Task: estimate the DFT (LDA) result for Ga5PdRh4 (P4/mmm, tetragonal).
Answer: N(E) within ~0.2 eV of EF 0.356 states/eV per atom